Calculated properties

When a neutral cadmium vacancy in ordered Cd₀.₅Zn₀.₅O (P-4m2, tetragonal) (under -2.4% of biaxial strain in the (001) plane (on the ordered crystal's own axes), 32-atom cell, from the pure elements) is calculated with DFT-PBE (remark: doubtful: it includes the strain energy of another functional's geometry), the defect formation enthalpy ΔHf is 4.1 eV.
We ran DFT (LDA) on a neutral hydrogen vacancy in diaspore-type ScHO₂ (32-atom cell, from the pure elements) (remark: doubtful: it includes the strain energy of another functional's geometry) and found that its defect formation enthalpy ΔHf is 3.6 eV.
We ran SevenNet-l3i5 (machine-learned potential) on a neutral calcium vacancy in ZnCaF₄ (I4₁/a, tetragonal) (24-atom cell, from the pure elements) and found that its defect formation enthalpy ΔHf is 13.1 eV.
When a neutral O vacancy (site 2 of 2) in Sc3AlO6 (R3) (40-atom cell, from the pure elements) is calculated with r2SCAN+D3(BJ) (remark: doubtful: it includes the strain energy of another functional's geometry), the defect formation enthalpy ΔHf is 7.3 eV.
We ran DFT-PBEsol on a neutral interstitial hydrogen atom in ordered Hf₀.₇₅Zr₀.₂₅O₂ (Pmm2, orthorhombic) (24-atom cell, from the pure elements) and found that its defect formation enthalpy ΔHf is 2.7 eV.
We ran SevenNet-l3i5 (machine-learned potential) on a neutral interstitial lithium atom in SnZrS₂Se₂ (Pm, monoclinic) (24-atom cell, from the pure elements) (remark: doubtful: it includes the strain energy of another functional's geometry) and found that its defect formation enthalpy ΔHf is -2.1 eV.
When a neutral native sulfur interstitial in beta-NaS (under +1% of biaxial strain in the (0001) plane, 32-atom cell, Na-rich) is calculated with r2SCAN+D3(BJ) (remark: doubtful: it includes the strain energy of another functional's geometry), the defect formation enthalpy ΔHf is 2.8 eV.
We ran DFT (LDA) on a neutral nitrogen vacancy (site 1 of 2) in Ti₅CN₄ (C2/m, monoclinic) (30-atom cell, from the pure elements) and found that its defect formation enthalpy ΔHf is 3.4 eV.
When a neutral interstitial hydrogen atom in ordered Mg₀.₅Zn₀.₅O (P3m1, trigonal) (under -1.5% of biaxial strain in the (0001) plane, 36-atom cell, from the pure elements) is calculated with PET-OMat-S (machine-learned potential), the defect formation enthalpy ΔHf is 1.4 eV.
We ran DFT (r2SCAN) on a neutral Sb vacancy in CsMnSb (P4/nmm) (24-atom cell, from the pure elements) (remark: doubtful: it includes the strain energy of another functional's geometry) and found that its defect formation enthalpy ΔHf is 3.3 eV.
When neutral germanium on the arsenic site in chalcopyrite CdGeAs₂ (I-42d, tetragonal) (32-atom cell, from the pure elements) is calculated with DFT (r2SCAN), the defect formation enthalpy ΔHf is 1.2 eV.
We ran MACE-MPA-0 (machine-learned potential) on a neutral selenium vacancy (site 6 of 6) in ordered W₀.₅Mo₀.₅Se₁.₅Te₀.₅ (P3m1, trigonal) (36-atom cell, from the pure elements) (remark: doubtful: it includes the strain energy of another functional's geometry) and found that its defect formation enthalpy ΔHf is 2.7 eV.
When a neutral antimony vacancy (site 2 of 4) in a sheet of ordered GeSb₂Se₁.₅Te₂.₅ (28-atom cell, from the pure elements) is calculated with DFT-PBEsol, the defect formation enthalpy ΔHf is 1.0 eV.
When a neutral interstitial copper atom in MoTaSe₃Te (P3m1, trigonal) (24-atom cell, from the pure elements) is calculated with rev-vdW-DF2, the defect formation enthalpy ΔHf is 0.7 eV.
When a neutral interstitial oxygen atom in NbTaCN (R3m, rhombohedral) (28-atom cell, from the pure elements) is calculated with vdW-DF (remark: doubtful: it includes the strain energy of another functional's geometry), the defect formation enthalpy ΔHf is 1.9 eV.
We ran DFT-PBE on a neutral C vacancy (next to 3 Si and 1 Sn) in SnSi7C8 (F-43m) (32-atom cell, from the pure elements) (remark: doubtful: it includes the strain energy of another functional's geometry) and found that its defect formation enthalpy ΔHf is 2.0 eV.